Computed values

We ran HSE06 with spin–orbit coupling on holes in 2H-MoSe2 (space group P63/mmc) and found that its Seebeck coefficient at 300 K (doping 1e+18 per cm³) is 468 μV/K, its Seebeck coefficient at 300 K (doping 1e+19 per cm³) is 273 μV/K, its Seebeck coefficient at 300 K (doping 1e+20 per cm³) is 113 μV/K and its Seebeck coefficient at 300 K (doping 1e+21 per cm³) is 44 μV/K.